First-principles data

low-density non-crystalline InGaZnO$_{4}$ (mass density 4.75 g/cm³), Zn atom (bonded to 4 O; 2.80 Å from the defect) at an O vacancy (charge 0; the missing O was bonded to 2 In and 1 Zn; nearest metals In at 2.1 Å, In at 2.2 Å, Zn at 2.5 Å, Zn at 2.8 Å and Zn at 3.6 Å); r²SCAN (remark: such values missed their lab check; a learned potential made the glass); C_Q (e²qQ/h) of ⁶⁷Zn: 31.2 MHz; quadrupole asymmetry parameter η: 0.09